DFT results

With PBE, we obtain for neutral interstitial Mo ($\mathrm{Mo_{i}}$) in TiMoN (space group No. 157) (simulation box of 27 atoms) a density of states N(E) averaged over approximately E$_F$ ± 0.4 eV of 0.552 states/eV per atom. Calculations on Si-site Ga ($\mathrm{Ga_{Si}}$) (9-fold site) in HfReSi (space group No. 189) (with 11.1% gallium) with BLYP yield a density of states N(E) averaged over approximately E$_F$ ± 0.4 eV of 0.368 states/eV per atom. With LDA, we obtain for a neutral C vacancy defect ($\mathrm{v_{C}}$) (site 5 of 5) in Al$_4$HfZrC$_5$ (space group No. 160) (simulation box of 33 atoms) a density of states N(E) averaged over approximately E$_F$ ± 0.4 eV of 0.083 states/eV per atom. Calculations on Ti2GeSi3 (space group C2) with LDA yield a density of states N(E) averaged over approximately E$_F$ ± 0.4 eV of 0.360 states/eV per atom. Calculations on Nb$_2$C (diniobium carbide) (space group No. 164) with PW91 yield a density of states N(E) averaged over approximately E$_F$ ± 0.4 eV of 0.512 states/eV per atom. With PBEsol, we obtain for F-site C ($\mathrm{C_{F}}$) in Li$_2$F (space group No. 164) (1 of 9 replaced) a density of states N(E) averaged over approximately E$_F$ ± 0.4 eV of 0.190 states/eV per atom. Calculations on Ge substituting for As in CuPt-ordered Ga2AsSb (space group R3m) (1 in 7) with PBE+D3 yield a density of states N(E) averaged over approximately E$_F$ ± 0.4 eV of 0.130 states/eV per atom. Calculations on Si-site Zn ($\mathrm{Zn_{Si}}$) in A15 trichromium silicide (with 12.5% zinc) with r2SCAN yield a density of states N(E) averaged over approximately E$_F$ ± 0.4 eV of 0.640 states/eV per atom. Calculations on neutral P on the Au site ($\mathrm{P_{Au}}$) (3-fold site) in Au$_2$PbP$_2$ (space group No. 63) (simulation box of 30 atoms) with PBEsol yield a density of states N(E) averaged over approximately E$_F$ ± 0.4 eV of 0.316 states/eV per atom. With r2SCAN, we obtain for a neutral Mo vacancy defect ($\mathrm{v_{Mo}}$) (site 1 of 2) in MoN (molybdenum mononitride) (space group No. 194) (simulation box of 32 atoms) a density of states N(E) averaged over approximately E$_F$ ± 0.4 eV of 0.350 states/eV per atom. Calculations on Sb substituting for Ta in Ta4Nb2N3 (space group C2/m) (8.33% Sb) with PBEsol yield a density of states N(E) averaged over approximately E$_F$ ± 0.4 eV of 0.402 states/eV per atom. Calculations on Hf2Ti2NbN5 (space group R3m) with PBEsol yield a density of states N(E) averaged over approximately E$_F$ ± 0.4 eV of 0.365 states/eV per atom. Calculations on ordered HfSi$_{0.5}$Ge$_{0.5}$ (space group No. 47) with LDA yield a density of states N(E) averaged over approximately E$_F$ ± 0.4 eV of 0.486 states/eV per atom. With LDA, we obtain for S-site Br ($\mathrm{Br_{S}}$) in 1T-tantalum disulfide (1 of 18 replaced) a density of states N(E) averaged over approximately E$_F$ ± 0.4 eV of 0.361 states/eV per atom. Calculations on Ti-site Sn ($\mathrm{Sn_{Ti}}$) in Ti$_2$CrN$_3$ (space group No. 164) (1 of 8 replaced) with PBEsol yield a density of states N(E) averaged over approximately E$_F$ ± 0.4 eV of 0.434 states/eV per atom, a spin polarization P close to the Fermi level of -4.41 %, a total spin magnetic moment of the cell of 6.68 μB and a max. atomic spin moment m$_s$ of 2.004 μB. With PW91, we obtain for cubic Laves phase MgZn$_2$ a density of states N(E) averaged over approximately E$_F$ ± 0.4 eV of 0.278 states/eV per atom. With r2SCAN, we obtain for Ge-site Ga ($\mathrm{Ga_{Ge}}$) (site 2 of 5) in WGeSi (space group No. 8) (1 of 15 replaced) a density of states N(E) averaged over approximately E$_F$ ± 0.4 eV of 0.168 states/eV per atom. With LDA, we obtain for Te-site Sb ($\mathrm{Sb_{Te}}$) in Hf$_2$SSe$_2$Te (space group No. 156) (1 of 4 replaced) (remark: doubtful: the average over energy may be far from the value at the Fermi level itself, and can even change the other way) a density of states N(E) averaged over approximately E$_F$ ± 0.4 eV of 0.239 states/eV per atom. With PBEsol, we obtain for Zr$_3$Co$_2$Ni$_2$Si$_5$ (space group No. 25) a density of states N(E) averaged over approximately E$_F$ ± 0.4 eV of 0.391 states/eV per atom. With revPBE+SOC, we obtain for N-site O ($\mathrm{O_{N}}$) in Sc$_3$InN (space group No. 123) (25% O-doped, under -0.5% (001) epitaxial strain) a density of states N(E) averaged over approximately E$_F$ ± 0.4 eV of 0.515 states/eV per atom. Calculations on Sb substituting for Se (next to 2 Ge and 1 Sn) in SnGeSe4 (space group P2/m) (1 in 16) with rev-vdW-DF2 yield a density of states N(E) averaged over approximately E$_F$ ± 0.4 eV of 0.332 states/eV per atom. Calculations on a neutral Si vacancy defect ($\mathrm{v_{Si}}$) in CoNi$_3$Si$_8$ (space group No. 221) (simulation box of 24 atoms) with PBE yield a density of states N(E) averaged over approximately E$_F$ ± 0.4 eV of 0.277 states/eV per atom. Calculations on MnFeAs (space group P-62m) with r2SCAN yield a density of states N(E) averaged over approximately E$_F$ ± 0.4 eV of 0.420 states/eV per atom, a spin polarization P close to the Fermi level of 12.76 % and a max. atomic spin moment m$_s$ of 3.486 μB. In the lab, MnFeAs (Cu2Sb type, P4/nmm) shows an ordered moment of 3.6 μB (for Mn, M(II) site, mainly Mn). With PBE, we obtain for Mo-site W ($\mathrm{W_{Mo}}$) in NbMoN$_2$ (space group No. 187) (1 of 9 replaced) a density of states N(E) averaged over approximately E$_F$ ± 0.4 eV of 0.414 states/eV per atom.